Relaxed structures from a DFT study of the reaction GaCl2* → GaCl* + Cl* (decomposition of an adsorbed fragment; the group's Cl moves to a surface Ge atom that is two bonds from its site, and its Ga atom bonds to a surface Ge atom that is two bonds from its site) at the two atoms of one dimer (Ge-GaCl2 and Ge-Cl) on otherwise clean Ge(001)-2×1

They can include metastable forms and reference structures, such as a clean host or a free molecule. Learned potentials proposed many of the starting structures, and made any amorphous part.

A slab (Cl3GaGe112H34), relaxed in r2SCAN+rVV10 with the first 64 atoms held:
150
Lattice="16.001 0 0 0 16.001 0 0 0 27.5" pbc="T T F"
H 2 0.829 6
H 6 0.829 6
H 10.001 0.829 6
H 14.001 0.829 6
H 2 3.171 6
H 6 3.171 6
H 10.001 3.171 6
H 14.001 3.171 6
H 2 4.829 6
H 6 4.829 6
H 10.001 4.829 6
H 14.001 4.829 6
H 2 7.171 6
H 6 7.171 6
H 10.001 7.171 6
H 14.001 7.171 6
H 2 8.83 6
H 6 8.83 6
H 10.001 8.83 6
H 14.001 8.83 6
H 2 11.172 6
H 6 11.172 6
H 10.001 11.172 6
H 14.001 11.172 6
H 2 12.83 6
H 6 12.83 6
H 10.001 12.83 6
H 14.001 12.83 6
H 2 15.172 6
H 6 15.172 6
H 10.001 15.172 6
H 14.001 15.172 6
Ge 2 2 7
Ge 6 2 7
Ge 10.001 2 7
Ge 14.001 2 7
Ge 2 6 7
Ge 6 6 7
Ge 10.001 6 7
Ge 14.001 6 7
Ge 2 10.001 7
Ge 6 10.001 7
Ge 10.001 10.001 7
Ge 14.001 10.001 7
Ge 2 14.001 7
Ge 6 14.001 7
Ge 10.001 14.001 7
Ge 14.001 14.001 7
Ge 0 2 8.414
Ge 4 2 8.414
Ge 8.001 2 8.414
Ge 12.001 2 8.414
Ge 0 6 8.414
Ge 4 6 8.414
Ge 8.001 6 8.414
Ge 12.001 6 8.414
Ge 0 10.001 8.414
Ge 4 10.001 8.414
Ge 8.001 10.001 8.414
Ge 12.001 10.001 8.414
Ge 0 14.001 8.414
Ge 4 14.001 8.414
Ge 8.001 14.001 8.414
Ge 12.001 14.001 8.414
Ge 15.939 -0.001 9.823
Ge 4.05 4.003 9.825
Ge 7.974 4.002 9.822
Ge 12.035 4.004 9.839
Ge 15.974 4 9.832
Ge 4.017 7.995 9.822
Ge 7.96 7.999 9.824
Ge 12.044 7.99 9.805
Ge 15.961 7.999 9.817
Ge 4.043 12.006 9.814
Ge 7.972 12.003 9.812
Ge 12.055 12.013 9.818
Ge 15.98 12.006 9.827
Ge 4.018 15.997 9.835
Ge 7.959 15.999 9.832
Ge 12.017 15.995 9.831
Ge 1.967 0.004 11.15
Ge 10.014 7.972 11.117
Ge 2.023 12.003 11.149
Ge 10.011 12.031 11.12
Ge 2.021 4.006 11.152
Ge 9.991 4.014 11.17
Ge 1.98 8.004 11.154
Ge 9.983 15.988 11.175
Ge 13.978 -0.001 11.333
Ge 6.021 4.006 11.329
Ge 14.009 3.991 11.341
Ge 5.981 7.992 11.316
Ge 13.998 7.993 11.309
Ge 6.008 12.003 11.304
Ge 14.019 12.019 11.331
Ge 5.993 15.99 11.336
Ge 10.116 10.001 12.407
Ge 1.998 2.005 12.54
Ge 10.035 1.998 12.531
Ge 2 6.005 12.546
Ge 2.029 10.006 12.542
Ge 1.985 14.004 12.539
Ge 9.985 6.022 12.556
Ge 9.998 13.985 12.575
Ge 5.983 10.001 12.743
Ge 5.974 1.996 12.782
Ge 13.985 1.991 12.81
Ge 5.982 6.008 12.803
Ge 14.02 6.004 12.783
Ge 14.059 9.998 12.753
Ge 5.977 13.982 12.802
Ge 13.973 14.009 12.812
Ge 8.18 9.974 13.835
Ge 11.953 10.032 14.017
Ge 0.082 1.873 14.132
Ge 11.885 1.898 14.139
Ge 8.089 2.001 14.074
Ge 3.904 2.137 14.145
Ge 3.906 5.876 14.146
Ge 8.081 6.047 14.139
Ge 11.909 5.977 14.075
Ge 0.09 6.14 14.145
Ge 0.111 9.873 14.129
Ge 3.934 10.14 14.148
Ge 3.892 13.867 14.139
Ge 0.068 14.138 14.133
Ge 11.869 14.08 14.149
Ge 8.056 13.899 14.186
Ge 3.008 0.002 14.921
Ge 0.983 4.002 14.922
Ge 3.03 8.014 14.937
Ge 0.982 12.012 14.909
Ge 9.092 15.968 14.997
Ge 11.258 8.036 15.242
Ge 8.816 4.005 15.31
Ge 11.318 3.967 15.34
Ge 11.302 11.989 15.312
Ge 8.755 8.105 15.365
Ge 8.804 11.83 15.362
Ge 0.618 0.004 15.747
Ge 11.469 15.996 15.747
Ge 3.376 4.006 15.765
Ge 0.627 8.012 15.766
Ge 3.37 12.002 15.765
H 11.778 4.014 16.803
Ga 7.936 9.971 16.799
H 11.82 11.914 16.757
Cl 8.032 3.943 17.349
Cl 12.05 8.099 17.284
Cl 5.843 9.89 17.405

A slab (Cl3GaGe112H32), relaxed in r2SCAN+rVV10 with the first 64 atoms held:
148
Lattice="16.001 0 0 0 16.001 0 0 0 27.5" pbc="T T F"
H 2 0.829 6
H 6 0.829 6
H 10.001 0.829 6
H 14.001 0.829 6
H 2 3.171 6
H 6 3.171 6
H 10.001 3.171 6
H 14.001 3.171 6
H 2 4.829 6
H 6 4.829 6
H 10.001 4.829 6
H 14.001 4.829 6
H 2 7.171 6
H 6 7.171 6
H 10.001 7.171 6
H 14.001 7.171 6
H 2 8.83 6
H 6 8.83 6
H 10.001 8.83 6
H 14.001 8.83 6
H 2 11.172 6
H 6 11.172 6
H 10.001 11.172 6
H 14.001 11.172 6
H 2 12.83 6
H 6 12.83 6
H 10.001 12.83 6
H 14.001 12.83 6
H 2 15.172 6
H 6 15.172 6
H 10.001 15.172 6
H 14.001 15.172 6
Ge 2 2 7
Ge 6 2 7
Ge 10.001 2 7
Ge 14.001 2 7
Ge 2 6 7
Ge 6 6 7
Ge 10.001 6 7
Ge 14.001 6 7
Ge 2 10.001 7
Ge 6 10.001 7
Ge 10.001 10.001 7
Ge 14.001 10.001 7
Ge 2 14.001 7
Ge 6 14.001 7
Ge 10.001 14.001 7
Ge 14.001 14.001 7
Ge 0 2 8.414
Ge 4 2 8.414
Ge 8.001 2 8.414
Ge 12.001 2 8.414
Ge 0 6 8.414
Ge 4 6 8.414
Ge 8.001 6 8.414
Ge 12.001 6 8.414
Ge 0 10.001 8.414
Ge 4 10.001 8.414
Ge 8.001 10.001 8.414
Ge 12.001 10.001 8.414
Ge 0 14.001 8.414
Ge 4 14.001 8.414
Ge 8.001 14.001 8.414
Ge 12.001 14.001 8.414
Ge 15.941 0 9.821
Ge 4.05 4.003 9.825
Ge 7.973 4.002 9.823
Ge 12.036 4.004 9.839
Ge 15.975 4 9.831
Ge 4.015 7.995 9.82
Ge 7.958 7.998 9.824
Ge 12.041 7.99 9.806
Ge 15.961 7.999 9.815
Ge 4.045 12.006 9.814
Ge 7.972 12.003 9.814
Ge 12.055 12.013 9.82
Ge 15.98 12.005 9.826
Ge 4.019 15.997 9.832
Ge 7.963 15.999 9.836
Ge 12.014 15.995 9.835
Ge 1.969 0.003 11.148
Ge 10.012 7.972 11.12
Ge 2.023 12.002 11.147
Ge 10.012 12.031 11.123
Ge 2.022 4.006 11.151
Ge 9.992 4.016 11.17
Ge 1.98 8.004 11.152
Ge 9.986 15.986 11.192
Ge 13.98 0 11.33
Ge 6.02 4.006 11.33
Ge 14.01 3.992 11.34
Ge 5.977 7.991 11.312
Ge 13.998 7.994 11.306
Ge 6.008 12.003 11.306
Ge 14.021 12.017 11.33
Ge 5.991 15.989 11.334
Ge 10.11 10.003 12.41
Ge 1.998 2.004 12.538
Ge 10.023 2.012 12.544
Ge 1.999 6.005 12.546
Ge 2.028 10.006 12.54
Ge 1.986 14.004 12.536
Ge 9.975 6.017 12.561
Ge 9.988 13.971 12.597
Ge 5.979 9.998 12.742
Ge 5.971 1.994 12.78
Ge 13.992 1.993 12.806
Ge 5.98 6.01 12.803
Ge 14.021 6.005 12.781
Ge 14.058 9.997 12.752
Ge 5.975 13.985 12.802
Ge 13.981 14.009 12.808
Ge 8.172 9.96 13.837
Ge 11.957 10.043 14.02
Ge 0.085 1.874 14.13
Ge 11.899 1.902 14.139
Ge 8.075 2.001 14.085
Ge 3.903 2.137 14.143
Ge 3.905 5.877 14.145
Ge 8.073 6.049 14.145
Ge 11.914 5.972 14.074
Ge 0.09 6.142 14.144
Ge 0.11 9.872 14.127
Ge 3.932 10.14 14.146
Ge 3.891 13.867 14.137
Ge 0.072 14.14 14.13
Ge 8.039 13.894 14.206
Ge 11.887 14.079 14.153
Ge 3.007 0.002 14.92
Ge 0.983 4.005 14.919
Ge 3.028 8.014 14.937
Ge 0.981 12.012 14.906
Ge 9.085 15.965 14.989
Ge 11.261 8.037 15.229
Ge 8.813 4.007 15.314
Ge 11.334 3.969 15.373
Ge 8.758 8.1 15.372
Ge 8.812 11.82 15.358
Ge 11.322 11.992 15.352
Ge 0.617 0.004 15.747
Ge 11.465 15.998 15.728
Ge 3.376 4.007 15.764
Ge 0.625 8.013 15.766
Ge 3.369 12.002 15.763
Ga 7.927 9.971 16.794
Cl 7.995 3.953 17.341
Cl 12.063 8.095 17.267
Cl 5.831 9.869 17.388
